1. Sr + I system (two neutral atoms in free space), lowest electronic state found, relative to the separate atoms: scalar-relativistic MP2 (remark: not checked against measurements) interatomic potential energy U(r) at r = 0.9 Å 392.6 eV, interatomic potential energy U(r) at r = 1 Å 262.1 eV, interatomic potential energy U(r) at r = 1.1 Å 180.7 eV, interatomic potential energy U(r) at r = 1.2 Å 126.2 eV, interatomic potential energy U(r) at r = 1.3 Å 88.94 eV, interatomic potential energy U(r) at r = 1.4 Å 63.41 eV
2. O + Pt system (two neutral atoms in free space), lowest electronic state found, relative to the separate atoms: scalar-relativistic r²SCAN (remark: not checked against measurements) interatomic potential energy U(r) at r = 0.2 Å 9730.9 eV, interatomic potential energy U(r) at r = 0.25 Å 6004.9 eV, interatomic potential energy U(r) at r = 0.3 Å 3888.3 eV, interatomic potential energy U(r) at r = 0.35 Å 2597.0 eV, interatomic potential energy U(r) at r = 0.4 Å 1799.5 eV, interatomic potential energy U(r) at r = 0.45 Å 1285.9 eV
3. Rb + La system (two neutral atoms in free space), lowest electronic state found, relative to the separate atoms: scalar-relativistic Hartree-Fock (remark: not checked against measurements) interatomic potential energy U(r) at r = 0.8 Å 619.4 eV, interatomic potential energy U(r) at r = 0.9 Å 403.2 eV, interatomic potential energy U(r) at r = 1 Å 274.9 eV, interatomic potential energy U(r) at r = 1.1 Å 192.9 eV, interatomic potential energy U(r) at r = 1.2 Å 136.9 eV, interatomic potential energy U(r) at r = 1.3 Å 97.60 eV
4. Cd + Hf system (two neutral atoms in free space), lowest electronic state found, relative to the separate atoms: scalar-relativistic Hartree-Fock (remark: not checked against measurements; lacks spin-orbit coupling, which matters here) interatomic potential energy U(r) at r = 1.8 Å 12.07 eV, interatomic potential energy U(r) at r = 2 Å 6.387 eV, interatomic potential energy U(r) at r = 2.2 Å 3.454 eV, interatomic potential energy U(r) at r = 2.4 Å 1.923 eV, interatomic potential energy U(r) at r = 2.6 Å 1.112 eV, interatomic potential energy U(r) at r = 2.8 Å 0.653 eV
5. an isolated pair of neutral Sb and Pt atoms, lowest electronic state found, relative to the separate atoms: scalar-relativistic PBE0 (remark: not checked against measurements) interatomic potential energy U(r) at r = 0.9 Å 505.4 eV, interatomic potential energy U(r) at r = 1 Å 320.2 eV, interatomic potential energy U(r) at r = 1.1 Å 205.6 eV
6. C + Os system (two neutral atoms in free space), lowest electronic state found, relative to the separate atoms: scalar-relativistic ωB97M-V (remark: not checked against measurements) interatomic potential energy U(r) at r = 0.2 Å 7204.3 eV, interatomic potential energy U(r) at r = 0.25 Å 4406.5 eV, interatomic potential energy U(r) at r = 0.3 Å 2877.4 eV, interatomic potential energy U(r) at r = 0.35 Å 1939.7 eV, interatomic potential energy U(r) at r = 0.4 Å 1340.6 eV, interatomic potential energy U(r) at r = 0.45 Å 951.8 eV
7. Li + Ag system (two neutral atoms in free space), lowest electronic state found, relative to the separate atoms: scalar-relativistic MP2 (remark: not checked against measurements) interatomic potential energy U(r) at r = 0.35 Å 832.2 eV, interatomic potential energy U(r) at r = 0.4 Å 583.4 eV, interatomic potential energy U(r) at r = 0.45 Å 419.5 eV, interatomic potential energy U(r) at r = 0.5 Å 309.4 eV, interatomic potential energy U(r) at r = 0.6 Å 179.6 eV, interatomic potential energy U(r) at r = 0.7 Å 110.2 eV
8. Na + Fe system (two neutral atoms in free space), lowest electronic state found, relative to the separate atoms: scalar-relativistic LDA (remark: not checked against measurements) interatomic potential energy U(r) at r = 0.45 Å 780.7 eV, interatomic potential energy U(r) at r = 0.5 Å 564.6 eV, interatomic potential energy U(r) at r = 0.6 Å 318.2 eV, interatomic potential energy U(r) at r = 0.7 Å 194.4 eV, interatomic potential energy U(r) at r = 0.8 Å 123.6 eV, interatomic potential energy U(r) at r = 0.9 Å 78.10 eV
9. Br + Ta system (two neutral atoms in free space), lowest electronic state found, relative to the separate atoms: scalar-relativistic r²SCAN (remark: not checked against measurements) interatomic potential energy U(r) at r = 0.35 Å 8737.5 eV, interatomic potential energy U(r) at r = 0.4 Å 5954.2 eV, interatomic potential energy U(r) at r = 0.45 Å 4195.1 eV, interatomic potential energy U(r) at r = 0.5 Å 3014.3 eV, interatomic potential energy U(r) at r = 0.6 Å 1577.9 eV, interatomic potential energy U(r) at r = 0.7 Å 876.6 eV
10. Ne + W system (two neutral atoms in free space), lowest electronic state found, relative to the separate atoms: scalar-relativistic ωB97M-V (remark: not checked against measurements) interatomic potential energy U(r) at r = 0.25 Å 7072.0 eV, interatomic potential energy U(r) at r = 0.3 Å 4543.0 eV, interatomic potential energy U(r) at r = 0.35 Å 3013.9 eV, interatomic potential energy U(r) at r = 0.4 Å 2080.9 eV, interatomic potential energy U(r) at r = 0.45 Å 1483.5 eV, interatomic potential energy U(r) at r = 0.5 Å 1079.0 eV
11. F + Pt system (two neutral atoms in free space), lowest electronic state found, relative to the separate atoms: scalar-relativistic PBE0 (remark: not checked against measurements; lacks spin-orbit coupling, which matters here) interatomic potential energy U(r) at r = 0.8 Å 185.6 eV, interatomic potential energy U(r) at r = 0.9 Å 110.8 eV, interatomic potential energy U(r) at r = 1 Å 65.81 eV, interatomic potential energy U(r) at r = 1.1 Å 37.84 eV, interatomic potential energy U(r) at r = 1.2 Å 20.44 eV, interatomic potential energy U(r) at r = 1.3 Å 9.825 eV
12. an isolated pair of neutral S and Ti atoms, lowest electronic state found, relative to the separate atoms: scalar-relativistic ωB97M-V (remark: not checked against measurements) interatomic potential energy U(r) at r = 1.6 Å 0.611 eV, interatomic potential energy U(r) at r = 1.8 Å -3.148 eV
13. Ca + Hf system (two neutral atoms in free space), lowest electronic state found, relative to the separate atoms: scalar-relativistic Hartree-Fock (remark: not checked against measurements) interatomic potential energy U(r) at r = 0.3 Å 8240.6 eV, interatomic potential energy U(r) at r = 0.35 Å 5491.3 eV, interatomic potential energy U(r) at r = 0.4 Å 3770.0 eV, interatomic potential energy U(r) at r = 0.45 Å 2630.6 eV, interatomic potential energy U(r) at r = 0.5 Å 1877.8 eV, interatomic potential energy U(r) at r = 0.6 Å 1031.1 eV
14. In + Os system (two neutral atoms in free space), lowest electronic state found, relative to the separate atoms: scalar-relativistic LDA (remark: not checked against measurements; lacks spin-orbit coupling, which matters here) interatomic potential energy U(r) at r = 1.8 Å 5.915 eV, interatomic potential energy U(r) at r = 2 Å -0.067 eV, interatomic potential energy U(r) at r = 2.2 Å -2.367 eV, interatomic potential energy U(r) at r = 2.4 Å -3.181 eV
15. F + Zn system (two neutral atoms in free space), lowest electronic state found, relative to the separate atoms: scalar-relativistic ωB97M-V (remark: not checked against measurements) interatomic potential energy U(r) at r = 0.15 Å 9159.4 eV, interatomic potential energy U(r) at r = 0.2 Å 5203.8 eV, interatomic potential energy U(r) at r = 0.25 Å 3277.8 eV, interatomic potential energy U(r) at r = 0.3 Å 2213.1 eV, interatomic potential energy U(r) at r = 0.35 Å 1492.7 eV, interatomic potential energy U(r) at r = 0.4 Å 1023.4 eV
16. Mn + Sr system (two neutral atoms in free space), lowest electronic state found, relative to the separate atoms: scalar-relativistic r²SCAN (remark: not checked against measurements) interatomic potential energy U(r) at r = 1.2 Å 44.66 eV, interatomic potential energy U(r) at r = 1.3 Å 28.55 eV, interatomic potential energy U(r) at r = 1.4 Å 18.38 eV, interatomic potential energy U(r) at r = 1.5 Å 12.04 eV, interatomic potential energy U(r) at r = 1.6 Å 7.910 eV, interatomic potential energy U(r) at r = 1.8 Å 3.516 eV
17. He + I system (two neutral atoms in free space), lowest electronic state found, relative to the separate atoms: scalar-relativistic LDA (remark: not checked against measurements) interatomic potential energy U(r) at r = 0.8 Å 61.39 eV, interatomic potential energy U(r) at r = 0.9 Å 39.15 eV, interatomic potential energy U(r) at r = 1 Å 25.59 eV, interatomic potential energy U(r) at r = 1.1 Å 17.20 eV, interatomic potential energy U(r) at r = 1.2 Å 11.80 eV, interatomic potential energy U(r) at r = 1.3 Å 8.192 eV
18. Se + Pd system (two neutral atoms in free space), lowest electronic state found, relative to the separate atoms: scalar-relativistic ωB97M-V (remark: not checked against measurements) interatomic potential energy U(r) at r = 1.4 Å 24.54 eV, interatomic potential energy U(r) at r = 1.5 Å 14.32 eV, interatomic potential energy U(r) at r = 1.6 Å 7.791 eV, interatomic potential energy U(r) at r = 1.8 Å 1.045 eV, interatomic potential energy U(r) at r = 2 Å -1.411 eV
19. He + Ag system (two neutral atoms in free space), lowest electronic state found, relative to the separate atoms: scalar-relativistic Hartree-Fock (remark: not checked against measurements) interatomic potential energy U(r) at r = 0.3 Å 830.6 eV, interatomic potential energy U(r) at r = 0.35 Å 574.0 eV, interatomic potential energy U(r) at r = 0.4 Å 403.2 eV, interatomic potential energy U(r) at r = 0.45 Å 288.6 eV, interatomic potential energy U(r) at r = 0.5 Å 210.7 eV, interatomic potential energy U(r) at r = 0.6 Å 119.0 eV
20. an isolated pair of neutral Be and Nb atoms, lowest electronic state found, relative to the separate atoms: scalar-relativistic LDA (remark: not checked against measurements) interatomic potential energy U(r) at r = 1.4 Å 4.445 eV, interatomic potential energy U(r) at r = 1.5 Å 2.543 eV, interatomic potential energy U(r) at r = 1.6 Å 1.261 eV, interatomic potential energy U(r) at r = 1.8 Å -0.307 eV, interatomic potential energy U(r) at r = 2 Å -1.332 eV, interatomic potential energy U(r) at r = 2.2 Å -1.623 eV
21. an isolated pair of neutral Cl and Xe atoms, lowest electronic state found, relative to the separate atoms: scalar-relativistic CCSD(T) (remark: not checked against measurements) interatomic potential energy U(r) at r = 1.5 Å 27.32 eV, interatomic potential energy U(r) at r = 1.6 Å 19.01 eV, interatomic potential energy U(r) at r = 1.8 Å 9.322 eV, interatomic potential energy U(r) at r = 2 Å 4.423 eV, interatomic potential energy U(r) at r = 2.2 Å 1.983 eV, interatomic potential energy U(r) at r = 2.4 Å 0.825 eV
22. He + Pd system (two neutral atoms in free space), lowest electronic state found, relative to the separate atoms: scalar-relativistic ωB97M-V (remark: not checked against measurements) interatomic potential energy U(r) at r = 0.07 Å 10770.0 eV, interatomic potential energy U(r) at r = 0.1 Å 6256.6 eV, interatomic potential energy U(r) at r = 0.125 Å 4314.7 eV, interatomic potential energy U(r) at r = 0.15 Å 3126.5 eV, interatomic potential energy U(r) at r = 0.2 Å 1837.5 eV, interatomic potential energy U(r) at r = 0.25 Å 1193.9 eV
23. F + Se system (two neutral atoms in free space), lowest electronic state found, relative to the separate atoms: scalar-relativistic MP2 (remark: not checked against measurements) interatomic potential energy U(r) at r = 1 Å 38.63 eV, interatomic potential energy U(r) at r = 1.1 Å 19.98 eV, interatomic potential energy U(r) at r = 1.2 Å 9.202 eV, interatomic potential energy U(r) at r = 1.3 Å 3.027 eV, interatomic potential energy U(r) at r = 1.4 Å -0.444 eV, interatomic potential energy U(r) at r = 1.5 Å -2.309 eV
24. H + Hf system (two neutral atoms in free space), lowest electronic state found, relative to the separate atoms: scalar-relativistic PBE0 (remark: not checked against measurements) interatomic potential energy U(r) at r = 0.07 Å 7912.2 eV, interatomic potential energy U(r) at r = 0.1 Å 4513.6 eV, interatomic potential energy U(r) at r = 0.125 Å 3098.4 eV, interatomic potential energy U(r) at r = 0.15 Å 2229.2 eV, interatomic potential energy U(r) at r = 0.2 Å 1247.0 eV, interatomic potential energy U(r) at r = 0.25 Å 753.9 eV